First-principles data

Calculations on clean p(2×2) Ge(100) with tilted (buckled) surface dimers and adsorbed NF3 (coverage 0.78 per nm², reacted: split into NF2 (on Ge) and F (on Ge), 1 F-N bond opened) with HSE06-D3//r²SCAN+rVV10 (remark: the same calculation in r2SCAN+rVV10 missed its lab check; other products may be lower) yield a reactive adsorption energy from the gas (negative if exothermic) of -3.35 eV.